r²SCAN+rVV10 run on rhombohedral ZrKTe2 (R3m, no. 160) finished: heat of formation = -1.17 eV per atom
r2SCAN meta-GGA run on UBe2Si2 (C2/m) finished: heat of formation = -0.12 eV per atom
r²SCAN+rVV10 run on monoclinic PdICl (Pc, no. 7) finished: heat of formation = -0.46 eV per atom
r2SCAN meta-GGA run on orthorhombic NiZrB4 (Cmmm, no. 65) finished: heat of formation = -0.60 eV per atom
r²SCAN+U+rVV10 run on rhombohedral MnTeBr6 (R3, no. 146) finished: heat of formation = -0.71 eV per atom
r2SCAN meta-GGA run on tetragonal Fe2ScP2 (I4/mmm, no. 139) finished: heat of formation = -0.85 eV per atom
r²SCAN+rVV10 run on Na2CoCl4 (Pnma) finished: heat of formation = -1.67 eV per atom
r2SCAN meta-GGA run on tetragonal WPb4RaO8 (I-4, no. 82) finished: heat of formation = -1.87 eV per atom